Calculated properties

PBEsol ΔSCF on r2SCAN+rVV10 geometries run on clean m-HfO2(-111), surface Hf atom (bonded to 6 O, and to C of the adsorbate; 0.7 Å below the adsorbate-free surface's top heavy atom) beside the adsorbed product of the step GaEt3 → GaEt2* + Et*, 0.76 nm⁻² coverage (remark: its lab check passed, but had no case like this; the product may have lower forms; less sure for a transition metal in a compound) finished: Hf 4f7/2 core-level shift with respect to the substrate line = -0.43 eV